Calculated properties

formula; symmetry; theory; calculated smallest valence-to-conduction band gap at the same k-point [eV]
MnAlSn; Pnma; PBEsol; 0.484